gallium arsenide (GaAs) in I4mm, #107, at a pressure of 1.5 GPa | LDA (VWN) | DOS at the Fermi level: 0.468 states/eV per atom | ⟨v<sub>F</sub>⟩: 7.856 10⁵ m/s
BePr<sub>3</sub>PS<sub>4</sub> in P-43m, #215, cell parameters taken from BePr<sub>3</sub>PSe<sub>4</sub> | PBEsol | DOS at the Fermi level: 3.053 states/eV per atom | spin polarization near the Fermi level: 100 % | maximum spin magnetic moment on a single atom: 1.959 Bohr magnetons
rocksalt titanium carbide | PBE | DOS at the Fermi level: 0.154 states/eV per atom
PtSeTe in P3m1, #156 | LAK | DOS at the Fermi level: 0.289 states/eV per atom
TiSnS<sub>2</sub>Se<sub>2</sub>, nanosheet | r2SCAN | DOS at the Fermi level: 0.184 states/eV per atom
TiNbGeSi<sub>3</sub> in C2, #5, -1% uniaxial strain parallel to [100] | r2SCAN | DOS at the Fermi level: 0.250 states/eV per atom
WMn in Cmmm, #65, sheared by +2.25% between the [100] and [001] axes | PBE | DOS at the Fermi level: 0.832 states/eV per atom | ⟨v<sub>F</sub>⟩: 4.511 10⁵ m/s | spin polarization near the Fermi level: 38.14 % | maximum spin magnetic moment on a single atom: 1.565 Bohr magnetons | elastic strain energy: 2.704 meV/atom | shear stress σ<sub>s</sub>: 2.756 GPa
Ba<sub>2</sub>TiRuO<sub>6</sub> in Fm-3m, #225 | r2SCAN | DOS at the Fermi level: 0.223 states/eV per atom | spin polarization near the Fermi level: -100 % | maximum spin magnetic moment on a single atom: 1.138 Bohr magnetons